RPBE predicts that tetragonal O4SiZr (I41/amd) has a static ε_r of 14.6. In the lab, O4SiZr (I41/amd) shows a static permittivity of 12 (zircon, ceramic, approximate value).